Crystal	Symmetry	Case	Method	Remark	Result	experimental value
Al5AgMoW	P4/mmm	-	optB88-vdW	-	average volume per atom 15.7 Å^3/atom	-
cubic CsPbBr3	Pm-3m	+4.5% shear strain between [110] and [001]	DFT (PBEsol)	doubtful: the result may have an error that comes from the set-up or the analysis	average electron effective mass 0.21 m0	-
rhombohedral NbTaLi$_2$S$_6$	R3, no. 146	-1% (0001) biaxial strain	HSE06@PBE	-	calculated minimum direct band gap 1.778 eV	-
monoclinic InScN$_2$	Cm, no. 8	-	PET-OMAD-S (machine-learned potential)	-	E$_{form}$ -0.92 eV per atom	-
orthorhombic VWO$_4$	Pna2$_1$, no. 33	-	PBE+U	-	largest local magnetic moment (spin contribution) 1.910 Bohr magnetons	-
tetragonal niobium digermanide (NbGe$_2$)	I4/mmm, no. 139	with the lattice vectors of NbSi$_2$	DFT (PBE)	-	DOS within ~0.2 eV of E$_F$ 0.300 states/eV per atom; Fermi-surface average of v$_F$ 7.082 10⁵ m/s	-
orthorhombic Nb$_3$TaAs$_2$P$_2$	Pmm2, no. 25	uniaxial strain ∥ [001]: +2.4%	PET-OMat-S (machine-learned potential)	-	average volume per atom 17.1 Å^3/atom	-
trigonal ZrPCl	P3m1, no. 156	-	PBE+D3(BJ)	-	elastic stiffness constant C$_{33}$ 39.06 GPa; elastic stiffness constant C$_{44}$ 9.87 GPa; Poisson's ratio (Voigt–Reuss–Hill average) 0.228	-
fcc titanium	-	-	EAM (force field)	-	modulus of rigidity (Hill average) 34.02 GPa; Young's modulus (Voigt–Reuss–Hill average) 91.53 GPa; elastic stiffness constant C$_{11}$ 119.9 GPa; elastic stiffness constant C$_{12}$ 87.81 GPa; elastic stiffness constant C$_{44}$ 55.98 GPa; Poisson's ratio (Voigt–Reuss–Hill average) 0.345	Ti (P63/mmc): shear modulus = 45 GPa; Ti (alpha, P63/mmc): Young's modulus = 105 GPa (polycrystal); Ti (hcp, P63/mmc): Poisson's ratio = 0.33
orthorhombic GaInSTe	Fmmm, no. 69	P = 2 GPa	DFT (r2SCAN)	doubtful: the k-mesh, or the interpolation on it, may be too coarse	longest Ga–neighbour distance in the first coordination sphere 3.894 angstrom; relative volume change -6.505 %	-
titanium dioxide(B)	-	uniaxial strain ∥ [010]: -1%	GFN1-xTB (tight binding)	doubtful	direction-averaged hole mass m$_h$ (harmonic mean) 3.242 m0	unstrained TiO2 (anatase, I41/amd): hole mass = 0.8 m_e
trigonal PtPbCSn	P3m1, no. 156	-	MACE-MPA-0 (machine-learned potential)	-	E$_{form}$ 0.49 eV per atom	-
Sn3SSe2	Cmmm	-	DFT (PBEsol)	-	average volume per atom 25.6 Å^3/atom	-
V6Cu2CO	P4/mmm	+3% biaxial strain in the (001) plane	DFT (PBE)	-	DOS within ~0.2 eV of E$_F$ 1.084 states/eV per atom; average in-plane stress (tensile positive) 9.273 GPa	-
chromium sulfide bromide (CrSBr)	-	isolated sheet, -1.2% in-plane uniaxial strain perpendicular to the shortest lattice vector	PBEsol+U	-	EA 5.88 eV	-
W$_2$SSe$_3$	-	isolated sheet, -0.8% in-plane uniaxial strain perpendicular to the shortest lattice vector	DFT (PBEsol)	doubtful	average electron effective mass 0.50 m0	-